DFT results

Compound & Space group & Case & Method & Calculated energy band gap [eV] \\
\hline
C5H6N2O5 & P-1, triclinic & under 2 GPa & r2SCAN+D3(BJ) & 2.58 \\
intermetallic La2Pt8NiPd & P6/mmm, hexagonal & (10-10) plane strained biaxially by +2%, remaining dimensions unchanged & HSE06 hybrid DFT & 0.00 \\
stannite Cu2HgSiTe4 & I-42m & - & r2SCAN50 & 3.00 \\
MoSn3S2Se6 & P3m1, trigonal & - & HSE06 hybrid DFT & 0.00 \\